Simulation summary

Formula; Symmetry; Method; Result
Mg1 Pd2 Sn1; #123; r2SCAN; "mean Bader charge (Mg) 1.61 e; mean Bader charge (Pd) -0.98 e; mean Bader charge (Sn) 0.35 e"
Mg1 Sn3; #221; r2SCAN; "mean Bader charge (Mg) 1.45 e; mean Bader charge (Sn) -0.48 e"
Se8 V5; #12; r2SCAN; "mean Bader charge (V) 1.38 e; mean Bader charge (Se) -0.86 e"
Ag5 Se2 Te2; #12; r2SCAN+rVV10; "mean Bader charge (Ag) 0.26 e; mean Bader charge (Te) -0.08 e; mean Bader charge (Se) -0.56 e"